Computed values

amorphous In-Ga oxide (In:Ga = 3:1), O atom (bonded to 4 Ga at 1.88 to 2.28 Å), defect-free, quenched sample 6; DFT (r2SCAN) (remark: such values missed their lab check; a learned potential made the glass); C_Q(¹⁷O): 1.29 MHz; quadrupolar asymmetry parameter ηQ: 0.89
Ta5N6 [P63/mcm, No. 193], W interstitial defect; DFT (r2SCAN); q_Bader(W): 1.40 e; local magnetic moment on W: 0 μB; relaxation volume: 7.9 Å^3; nearest W–N separation: 2.12 Å; nearest W–Ta separation: 2.66 Å
Mn-for-Ni substitution at the NiAl(110)‖bilayer-graphene coincidence interface, one solute atom per 1.04 nm², matched at 9:20 surface cells, rotated by 30°, graphene strained by 0.8% and -1.2%; r²SCAN+rVV10 (remark: not checked against measurements; an idealized interface, with no sites tried inside the graphene); lowest segregation energy, referenced to a substitutional site in bulk NiAl (negative values favour segregation): -0.65 eV
ferroelectric orthorhombic hafnium oxide, F-for-O substitution complexed with a F-for-O substitution, charge +1, spin 1/2, on the O site with 3 Hf at a mean 2.10 Å and the O site with 3 Hf at a mean 2.10 Å, about C1 symmetry, nucleus: O with 4 Hf at 2.12 to 2.22 Å, 2.12 Å from the atom with the most spin; r²SCAN on HSE06 geometries (remark: this charge is never the stable one; the electron may be partly the host's own); CQ(¹⁷O): 0.90 MHz; spin density integrated over the atom's Voronoi cell: 0.096 electrons
monoclinic zirconia, Al-for-Zr substitution complexed with a Ta-for-Zr substitution, charge -1, spin 1/2, about C1 symmetry, nucleus: O with 1 Ta at 2.02 Å and 2 Zr at 2.08 to 2.11 Å, 2.02 Å from the atom with the most spin; r²SCAN on HSE06 geometries; CQ(¹⁷O): 2.40 MHz; spin density integrated over the atom's Voronoi cell: 0.044 electrons
palladium [Fm-3m, No. 225], He at a vacancy trap site, exposed to He at a partial pressure of 1 bar, vacancy population equilibrated, in the absence of compound formation; r²SCAN+rVV10 on rescaled r²SCAN geometries (remark: not checked against measurements; run without spin, though r2SCAN would give the crystal moments); common logarithm of the equilibrium He-to-host atom ratio in solid solution at 100 °C: -38.6; common logarithm of the equilibrium He-to-host atom ratio in solid solution at 400 °C: -24.0; common logarithm of the equilibrium He-to-host atom ratio in solid solution at 800 °C: -17.2
an O vacancy near the interface of HfO2/SiO2 on Si0.5Ge0.5(001) strained to Si, 1.1 Å into the amorphous SiO2 from interface 1, the upper (001) face of Si0.5Ge0.5 against SiO2, total charge 0, reaction: Si-Si + H2O → Si-OH + H-Si; r²SCAN+rVV10 + transition-state theory with a kT/h prefactor (remark: one path at one site in one model; may include a change elsewhere in the stack; not checked against measurements); log10 kf (kf in s⁻¹, ZPE-corrected) at 125 °C: 7.1; log10 kf (kf in s⁻¹, ZPE-corrected) at 400 °C: 9.7; log10(k_rev/s⁻¹) with zero-point energy correction at 125 °C: -21.1; log10(k_rev/s⁻¹) with zero-point energy correction at 400 °C: -6.9
amorphous multicomponent oxide with In, Ga and Zn cations in a mole ratio of 2:3:1, O atom (bonded to 1 In and 2 Ga at 1.84 to 2.23 Å), pristine structure from quench run 5; DFT (r2SCAN) (remark: such values missed their lab check; a learned potential made the glass); C_Q(¹⁷O): 5.93 MHz; quadrupolar asymmetry parameter ηQ: 0.24
clean AlN(10-10) surface, N atom (bonded to 2 C and Hf) of intact adsorbed Hf(NEtMe)4, coverage = 0.59/nm2; HSE06 ΔSCF on r²SCAN+rVV10 geometries (remark: its lab check passed, but had no case like this; partly dissociated, with a bond stretched by over 18%; at best metastable, as a reacted form is lower); binding energy Eb of the nitrogen 1s level with respect to the vacuum level of the surface without adsorbates (calibrated to one measured line): 402.98 eV; XPS chemical shift of N 1s from the substrate component: 1.86 eV
the product complex of the gas-phase silylation Co(CH2CHCH2)(CO)3 + Si2Cl6 → Co(SiCl3)(CO)3 + SiCl3CH2CHCH2, singlet; ωB97X-D3(BJ); d(Co–C) for the bond broken by the reaction: 2.10 Å; Co-C MBO (bond broken on reaction): 1.16; length of the Si-Si bond cleaved in the reaction: 5.58 Å; Mayer BO for the Si-Si bond that undergoes cleavage: 0.00; r(Co–Si) for the bond made in the reaction: 2.24 Å; MBO of the Co–Si bond that forms in the reaction: 0.86
distorted, bare (100) slab of cubic TaN, surface Ta atom (bonded to 5 N, and to Cl and Mo of the adsorbate; 0.4 Å below the adsorbate-free surface's top heavy atom) beside intact adsorbed MoOCl4, coverage = 0.65/nm2; RPBE ΔSCF on r²SCAN+rVV10 geometries (remark: its lab check passed, but had no case like this; the thin slab distorts; the surface is metastable, as it has a lower form; partly dissociated, with a bond stretched by over 18%; the slab is probably too thin, so it may be 0.4 eV off; at best metastable, as a reacted form is lower); XPS chemical shift of Ta 4f7/2 from the substrate component: 0.08 eV
protonolysis reaction RuCl4 + CH3CH(CH3)OH → Ru(CH3CH(CH3)O)Cl3 + HCl in the gas phase; CCSD(T)//ωB97X-D3(BJ) (remark: the same calculation in ωB97M-V missed its lab check on transition metals' reaction enthalpies; a ground state's spin is unsure); reaction enthalpy ΔHr (298 K): -0.4 kJ/mol
the gas-phase dissociative electron attachment e⁻ + ScCl2(NMe2) → ScCl(NMe2) + Cl⁻; r²SCAN-D4//ωB97X-D3(BJ) (remark: not checked against measurements); thermodynamic energy threshold E_thr at 0 K: 1.85 eV
a C dangling bond (backed by three Si) with added S near the interface of SiO2 on the polar faces of 4H-SiC, 0.9 Å into the 4H-SiC from interface 2, the C face, (000-1), of 4H-SiC against SiO2; hybrid DFT (HSE06) (remark: one site in one model; its depth differs with its charge); net spin moment of the cell at charge 0: 1 μB; closest-neighbor bond length of the S atom, to C, charge state 0: 1.763 Å; IAO atomic charge of S for the defect in charge state 0: 0.08 e; Hirshfeld spin on the main spin-bearing atom, S, q = 0: 0.63 μB
α-gallium nitride, Li-for-Ga substitution complexed with a F interstitial defect, charge -2, spin 1/2, about Cs symmetry, nucleus: Ga with 4 N at 1.93 to 1.98 Å, 1.93 Å from the atom with the most spin, mean of 2 alike; hybrid DFT (HSE06); e²qQ/h for ⁶⁹Ga: 20.3 MHz; electric field gradient asymmetry parameter: 0.74; spin density integrated over the atom's Voronoi cell: -0.007 electrons; s-orbital spin population in the atom's PAW sphere: -0.005 electrons; site-projected net spin of p character (PAW sphere): -0.010 electrons; d-orbital spin population in the atom's PAW sphere: 0.004 electrons
β-Si3N4(0001) with NH2 and NH coverages of 6.0 and 6.0 nm⁻², band of the antisymmetric C-H stretch of CH2 bonded to C and N (mixed with the C-H stretch of CH3 bonded to N; one mode per cell) at the reacting site before the step N-Hf(NH2)(NEtMe)2* + NH3 → N-Hf(NH2)2(NEtMe)* + HNEtMe (earlier: Hf(NEtMe)4 binds at N-H and loses NEtMe as HNEtMe, then NH3 replaces the grafted group's NEtMe with NH2, releasing HNEtMe), computational cell 1.5 nm² in area; DFT-PBEsol (remark: such values missed their lab check in r2SCAN+rVV10); band position (harmonic approximation): 2824 cm⁻¹
SiCl on the Si-precovered (14.5 atoms nm⁻²), Si-terminated tetragonal WSi2(112) surface, slab area 1.24 × 10⁻¹⁴ cm² per cell; r²SCAN+rVV10//rev-vdW-DF2 (remark: the same calculation in rev-vdW-DF2 missed its lab check on clean surfaces; the surface itself rearranges; the layer rearranges into a lower form than its reference; the search may have missed a lower arrangement of the layer); reaction energy to form it from the gases SiH4, HCl and H2: -1.62 eV; adsorption energy difference from the bare surface (positive if weaker): -0.46 eV
Fe_ad on free-standing ML 2H-MoSe2; r²SCAN+rVV10 (remark: such values missed their lab check); (1+/0) defect level above the top of the valence band: 0.74 eV; donor ionization energy (1+/0): 0.83 eV; absolute (+1/0) transition level (vacuum level = 0): -4.84 eV
amorphous In-Zn oxide (In:Zn = 1:1), In atom (bonded to 5 O and 1 H; to 6 O without the defect; 1.97 Å from the defect) at an O vacancy holding one H (charge +1; as H on metal; the missing O was bonded to 3 In and 1 Zn; nearest metals Zn at 1.8 Å, In at 2.2 Å, In at 2.3 Å, In at 2.8 Å and In at 2.9 Å); DFT (r2SCAN) (remark: not checked against measurements; a learned potential made the glass; without the cell's charged background, about 0.2 eV higher per unit of positive charge; with the core hole its sign may differ); In 1s binding energy shift in the initial-state approximation, relative to the In mean in the pristine film: 0.50 eV; initial-state indium 1s core-electron binding energy minus that of the same atom without the defect: 0.39 eV
hydroxylated bixbyite In2O3(111) with 3.4 bridging OH/nm², reaction OH* + phenol → OPh* + H2O (surface group's replacement), slab model with a 1.78 nm² lateral cell; HSE06-D3(BJ)//r²SCAN+rVV10 (remark: not checked against measurements; no saddle was found; the barrier from the intact adsorbed state is unknown; the product isn't quite the equation's); overall energy barrier including desorption (largest rise from any state to a later one): 1.20 eV
α-quartz SiO2(0001) with 9.7 geminal silanols per nm², then modified (OH replaced by Cl: 9.7 per nm²), recoil ejection of SiCl3 from the surface, kick along the outward normal to the group SiCl3 as a whole, which has 1 Si-O bond to the surface and whose Si lies 1.94 Å below the highest atom, 1.44 nm² cell at 0 K, one trajectory after a recoil of 15.58 eV; r²SCAN molecular dynamics; normal kinetic energy of SiCl3 at 218.84 fs: 0.63 eV; normal kinetic energy of SiCl3 at 269.05 fs: 0.72 eV; normal kinetic energy of SiCl3 at 317.05 fs: 0.79 eV; normal kinetic energy of SiCl3 at 364.71 fs: 0.81 eV; normal kinetic energy of SiCl3 at 409.71 fs: 0.86 eV
vacuum-separated Hf0.5Zr0.5O2 (100) slab containing 6 cation planes and constructed from the non-centrosymmetric orthorhombic structure (space group Pca2_1), polar axis along c, Hf and Zr occupying alternate planes, 1×2 surface supercell, bare, 1 Ba dopant(s) on Hf sites + 1 O vacancy per 51 Å², dopants in the central layers of the film; LDA on r²SCAN+rVV10 geometries (remark: not checked against measurements; its sign can depend on which middle layer the dopants took); vacuum-level step of the doped film minus that of the undoped film (each as the originally higher-level face minus the other): -0.78 eV
amorphous multicomponent oxide with In, Ga and Zn cations in a mole ratio of 3:1:1, O atom (bonded to 3 In at 2.07 to 2.08 Å), pristine structure from quench run 7; HSE06 on r²SCAN geometries (remark: such values missed their lab check; a learned potential made the glass); C_Q(¹⁷O): 5.95 MHz
elementary step CH3CCHCCH* + * → CH2CCHCCH* + H* on NiAl(100) with Al termination; rev-vdW-DF2; C-H bond length in the transition state (breaking bond): 1.66 Å; magnitude of the TS imaginary frequency with the slab atoms held fixed: 869 cm⁻¹; net charge on the adsorbate at the saddle point (Bader partitioning): -3.55 e; zero-point vibrational energy correction to the forward reaction barrier: -0.16 eV
boron phosphide [F-43m, No. 216], substitutional Sn solute on the B site at a coherent (111) twin boundary, rotational twin, q = +1, referenced to the corresponding bulk site on the polar fault's low-energy side; HSE06 on r²SCAN geometries (VASP) (remark: not checked against measurements; uncertain by about 0.005 eV from the potential step across the fault); segregation energy E_seg (negative if favourable) in locally hexagonal stacking, 1.0 Å from the fault centre on the anion-face side: -0.140 eV; E_site at d = 1.6 Å from the fault center (cation-face side, cubic layer): -0.053 eV
reaction WO2Cl2(g) + 3/2 HCHO(g) → W(s) + 3/2 CO2(g) + 2 HCl(g) + 1/2 H2O(g); RPBE//rev-vdW-DF2 (remark: this method missed its lab check, putting depositions too far uphill); ZPE-uncorrected reaction energy (electronic energies only): 0.47 eV; reaction free energy at 200 °C with each gas at 1 bar: -0.35 eV; reaction free energy at 300 °C with each gas at 1 bar: -0.50 eV; reaction free energy at 400 °C with each gas at 1 bar: -0.66 eV
Pca2₁ Hf0.5Zr0.5O2 with 6.25% Al on cation sites and 3.12% H on anion sites, stress-free, Hf15Zr15Al2O62H2 SQS supercell, one configuration; DFT-PBEsol (remark: not checked against measurements); polycrystalline bulk modulus in the Hill approximation: 204 GPa; isotropic aggregate shear modulus, (GV + GR)/2: 97 GPa
bare TiO2 anatase (101) surface, intact adsorbed H2S, coverage = 0.86/nm2; r²SCAN on r²SCAN+rVV10 geometries; ΔE_vac relative to the adsorbate-free surface: -0.22 eV
anatase TiO2 (I41/amd) containing 1.8×10²¹ cm⁻³ substitutional Si on Ti sites (6.25% site fraction), periodic dopants in the neutral charge state, lattice vectors of the r2SCAN-relaxed undoped host, spin-orbit effects omitted; LAK on r²SCAN geometries (remark: not checked against measurements); M_rms·V_cell for dopant scattering of electrons (q = 0.66 Å⁻¹, states 0.12 eV from Ec): 25 eV Å³
amorphous InGaZnO4 with 6.9 OH per nm², band of the rock of CH3 bonded to Si (the higher in wavenumber of 2 such; 2 modes per cell) at the reacting site after the step O-H* + O-SiMe2(NMe2)* → (O)2SiMe2* + HNMe2 (earlier: SiMe2(NMe2)2 binds at O-H and loses NMe2 as HNMe2), 1.2 nm² cell; r²SCAN+rVV10 (remark: such values missed their lab check in r2SCAN+rVV10; one small patch, and a learned potential made the glass; the product may have lower forms); lowest harmonic frequency in the band: 835 cm⁻¹; highest harmonic frequency in the band: 851 cm⁻¹
the gas-phase abstraction Nb(CH3)3Cl2 + H → Nb(CH2)(CH3)2Cl2 + H2; PW6B95-D3(BJ)//ωB97X-D3(BJ) (remark: the same calculation in ωB97M-V missed its lab check on transition metals' reaction enthalpies; a species has a lower, rearranged form); reaction enthalpy ΔHr (298 K): -31.4 kJ/mol
ZrSSe (Se-Zr-S from the bottom) on SnS2 bilayer as its top layer slides from the AbC AcB into the AbC BaC stacking, stacking notation starts at the bottom, capitals mark anions, common in-plane lattice imposed on the layers; rev-vdW-DF2 (remark: not checked against measurements); lattice constant a: 3.694 Å; shift in the vacuum electrostatic potential step, Δ(V_above − V_below): -158.4 mV; reversible 2D polarisation P⊥ (half the absolute change in perpendicular dipole moment per unit area): 0.701 pC/m